ordered In0.5Ga0.25Al0.25As (Pm); PBE; min. Al–1NN distance: 2.484 Å; d_max from Al to its first coordination shell: 2.539 Å
Y3AlO6 (yttrium aluminum oxide) (Cm); PBE; min. Al–1NN distance: 1.742 Å; d_max from Al to its first coordination shell: 1.909 Å
Ga2AlN3 (gallium aluminum nitride) (Cc); PBE; min. Al–1NN distance: 1.900 Å; d_max from Al to its first coordination shell: 1.908 Å
monoclinic GaAlO3; PBE; min. Al–1NN distance: 1.776 Å; d_max from Al to its first coordination shell: 1.814 Å
ordered Ga1.5Al1.5Sb1.5As0.5Bi (Cm); PBE; min. Al–1NN distance: 2.505 Å; d_max from Al to its first coordination shell: 2.776 Å
Ga6AlAs6Sb (Cm); PBEsol; min. Al–1NN distance: 2.451 Å; d_max from Al to its first coordination shell: 2.604 Å
In4Al2N3P3 (Cm); PBE; min. Al–1NN distance: 1.883 Å; d_max from Al to its first coordination shell: 1.995 Å
ordered Ga0.875Al0.125P0.75Sb0.25 (Pm); PBEsol; min. Al–1NN distance: 2.328 Å; d_max from Al to its first coordination shell: 2.568 Å